At the optB86b-vdW level, TiWS3Se [P3m1] shows a DOS within ~0.4 eV of EF of 0.286 states/eV per atom.
According to DFT (PBEsol), SnPt2Zr [P42/mmc] has a DOS within ~0.4 eV of EF of 0.623 states/eV per atom.
At the DFT-LDA level, NiMn5 [P63/mmc] shows a DOS within ~0.4 eV of EF of 1.475 states/eV per atom, a DOS spin polarization near EF of 14.30 % and a largest local spin magnetic moment μ_spin of 1.724 μB.
According to r2SCAN meta-GGA, SbFeO3 [Pnma] (remark: not the ground state) has a DOS within ~0.4 eV of EF of 0.310 states/eV per atom, a DOS spin polarization near EF of -50.87 % and a largest local spin magnetic moment μ_spin of 4.084 μB.
According to DFT (PBEsol), B5AlP5As [P3m1] (+1.5% [11-20] uniaxial strain) has a DOS within ~0.4 eV of EF of 0.113 states/eV per atom, a strain energy per atom of 1.847 meV per atom and an applied uniaxial stress (σ > 0 for tension) of 3.360 GPa.
At the vdW-DF2 level, Sn4Se5Te3 [P3m1] shows a DOS within ~0.4 eV of EF of 0.507 states/eV per atom.
At the DFT (PBEsol) level, Sr6ZnAl [Pmmm] shows a DOS within ~0.4 eV of EF of 0.985 states/eV per atom.
At the HSE06 hybrid DFT level, MnYC2 [Cmcm] (magnetic moments in a 90° spiral) shows a DOS within ~0.4 eV of EF of 0.198 states/eV per atom and a largest local spin magnetic moment μ_spin of 2.206 μB.
According to r2SCAN meta-GGA, VZr4Ge3 [I4/mcm] has a DOS within ~0.4 eV of EF of 0.662 states/eV per atom.
At the DFT (PBEsol) level, Ti7CoCu8 [Pmm2] shows a DOS within ~0.4 eV of EF of 0.678 states/eV per atom.
According to r2SCAN meta-GGA, Cu7Co [I4/mmm] has a DOS within ~0.4 eV of EF of 0.359 states/eV per atom and a largest local spin magnetic moment μ_spin of 1.782 μB.
At the WC level, VMoCr2N4 [P-6m2] (P-6m2 ordering, 18% unlike pairs) shows a DOS within ~0.4 eV of EF of 0.531 states/eV per atom.